DFT results

Formula	Symmetry	Method	Spectral reflectance R(λ) at 450 nm [%]	Spectral reflectance R(λ) at 550 nm [%]	Spectral reflectance R(λ) at 633 nm [%]	Spectral reflectance R(λ) at 650 nm [%]
Zr3Rh5	Cmmm	DFT-r2SCAN	51	51	54	54
V-Mo compound V5Mo4	I4/mmm	DFT-r2SCAN	57	61	60	60
Sc-Ag compound Sc2Ag	I4/mmm	DFT-r2SCAN	44	54	51	51
Y-Pt-Zn compound Y3Pt2Zn	P4/mmm	DFT-r2SCAN	34	50	55	56
barium yttrium selenide (BaYSe2)	R-3m	r2SCAN+rVV10	10	4	7	13
Zr-Pd compound Zr3Pd	Pm-3n	DFT-r2SCAN	61	71	66	67
TiVAl2	P4/mmm	DFT-r2SCAN	54	52	53	53
Ba-Zn compound Ba5Zn3	P4/mmm	r2SCAN+rVV10	52	54	56	59
Sc-Pd-Zn compound Sc3Pd12Zn	P4/mmm	DFT-r2SCAN	69	59	49	48
La3Ir2Pd2Si4	Immm	DFT-r2SCAN	41	38	46	47
YScNiCu	Amm2	DFT-r2SCAN	49	53	58	58
W-Cr-Rh-Ir compound WCrRhIr	Pmmm	DFT-r2SCAN	63	62	64	64